Computed values

Tm3Cu4Ge4 (121) (Immm, No. 71) / RPBE / activation barrier Ea for H2(ads) dissociation calculated with the RPBE functional: 0.63 eV / activation barrier Ea for dissociating gaseous H2 on the surface, calculated with the RPBE functional: 0.54 eV / E_ads(dissociated H2, adjacent fragments, RPBE): 0.16 eV / RPBE transition-state energy for H2 dissociation: 0.54 eV / ΔE_ads of undissociated H2 at the RPBE level: -0.08 eV